{"compound": "H2* → 2 H* on acac-precovered Ir(211) (2.2 acac/nm²)", "system": "1.82 nm² cell, acac: acetylacetonate", "method": "rev-vdW-DF2", "remark": "the saddle is mainly another motion than the bond's breaking", "H–H separation in the transition state of the bond undergoing scission [angstrom]": 0.78, "TS imaginary mode frequency with a frozen slab (absolute value) [cm⁻¹]": 368, "net atomic Bader charges summed over the adsorbate in the transition state [e]": 0.01, "E_ZPE(TS) − E_ZPE(IS) [eV]": 0.01}
{"compound": "H2* → 2 H* on Cp-precovered Rh(211) (2.2 Cp/nm²)", "system": "supercell area of 1.78 nm²", "method": "rev-vdW-DF2", "remark": "the layer rearranges into a higher form than its reference, and a lower one may exist", "H–H separation in the transition state of the bond undergoing scission [angstrom]": 1.20, "TS imaginary mode frequency with a frozen slab (absolute value) [cm⁻¹]": 672, "net atomic Bader charges summed over the adsorbate in the transition state [e]": -0.09, "E_ZPE(TS) − E_ZPE(IS) [eV]": -0.08}